Calculated properties

With PET-MAD-S 1.6 (machine-learned potential), we obtain for the Nb3V (110) surface (space group Fm-3m, no. 225) (film 6.8 angstroms in thickness) a surface energy per unit area of 2.33 J m-2.